| Compound | Space group | System | lab value | Functional | Remark | Surface energy [J/m2] |
|---|---|---|---|---|---|---|
| BaLaGaO$_{4}$ | I4mm | (100) slab, 7.9-Å-thick slab | - | DFT (PBE) | - | 0.77 |
| GeSi$_{2}$N$_{4}$ | P2$_{1}$/m | (010) slab, 7.4-Å-thick slab | - | MACE-MPA-0 (machine-learned potential) | - | 2.29 |
| LaY | R3m | (11$\bar{2}$0) slab, 7.4-Å-thick slab | - | PET-OMAD-S (machine-learned potential) | - | 0.77 |
| rock-salt PbS | Fm-3m | (001) surface, 17.5 Å film | - | MACE-MPA-0 (machine-learned potential) | - | 0.16 |
| PdF2-type MgF$_{2}$ | - | (001) slab, 10.0-Å-thick slab | - | r2SCAN+D4 | doubtful: it includes the strain energy of another functional's geometry | 1.05 |
| Mo | - | (001) slab, 9.4-Å-thick slab | Mo (Im-3m): mean surface energy = 1.96 J/m² (solid at melting point) | r2SCAN+rVV10 | doubtful: it includes the strain energy of another functional's geometry | 3.81 |
| Ni | - | (001) slab, 6.9-Å-thick slab | Ni (Fm-3m): mean surface energy = 1.82 J/m² | CHGNet 0.3.0 (machine-learned potential) | - | 1.97 |
| WSiC$_{2}$ | P3m1 | (11$\bar{2}$0) slab, 4.6-Å-thick slab | - | DFT-LDA | doubtful: it includes the strain energy of another functional's geometry | 2.46 |
| In$_{3}$Al$_{2}$AsSb$_{4}$ | R3m | (11$\bar{2}$0) slab, 8.9-Å-thick slab | - | PBE+D3(BJ) | doubtful: it includes the strain energy of another functional's geometry | 0.53 |
| PdNiGeSi | P2$_{1}$/m | (010) slab, 3.4-Å-thick slab | - | r2SCAN meta-GGA | doubtful: it includes the strain energy of another functional's geometry | 1.20 |
| NaCl-type HfC | - | (001) slab, 9.3-Å-thick slab | HfC (phase not stated): mean surface energy = 2.13 J/m² (1723 K, multiphase equilibrium) | DFT-LDA | doubtful: it includes the strain energy of another functional's geometry | 2.15 |
| alpha-MgH2 | P42/mnm | (001) surface, 9.0 Å film | - | rev-vdW-DF2 | doubtful: it includes the strain energy of another functional's geometry | 0.81 |
| Ti$_{2}$VN$_{3}$ | I4/mmm | (001) slab, 18.8-Å-thick slab | - | r2SCAN+rVV10 | doubtful: it includes the strain energy of another functional's geometry | 1.49 |
| YRuBi | F-43m | (110) surface, 4.7 Å film | - | MACE-MPA-0 (machine-learned potential) | - | 0.68 |
| wurtzite GaP | P6$_{3}$mc | (10$\bar{1}$0) slab, 10.1-Å-thick slab | GaP (F-43m): surface energy = 1.5 J/m² (single crystal, (110) face, indentation bend fracture) | PET-OMAD-S (machine-learned potential) | - | 0.75 |
| BiPd | P63/mmc | (11-20) surface, 6.5 Å film | - | WC | doubtful: it includes the strain energy of another functional's geometry | 0.98 |
| AlScGaN$_{3}$ | I4mm | (110) slab, 6.5-Å-thick slab | - | DFT (PBEsol) | - | 1.08 |
| InGaNAs | P3m1 | (11$\bar{2}$0) slab, 3.7-Å-thick slab | - | r2SCAN meta-GGA | doubtful: it includes the strain energy of another functional's geometry | -0.08 |
| double perovskite Sr$_{2}$MgWO$_{6}$ | I4/m | (100) slab, 5.6-Å-thick slab | - | r2SCAN meta-GGA | - | 1.26 |
| BaAlSiH | P3m1 | (11-20) surface, 10.8 Å film | - | r2SCAN meta-GGA | doubtful: it includes the strain energy of another functional's geometry | 0.84 |
| SnPb2SeTe2 | P-3m1 | (11-20) surface, 8.9 Å film | - | r2SCAN meta-GGA | - | 0.26 |
| MnCoSi | Pnma | (100) slab, 5.6-Å-thick slab | - | BLYP | doubtful: it includes the strain energy of another functional's geometry | 1.82 |
| MgCdAsCl | P3m1 | (11$\bar{2}$0) slab, 4.4-Å-thick slab | - | PBEsol+D3 | doubtful: it includes the strain energy of another functional's geometry | 0.40 |
| Fe$_{2}$CoAg | Pmmm | (110) slab, 4.3-Å-thick slab | - | DFT (PBE) | - | 1.49 |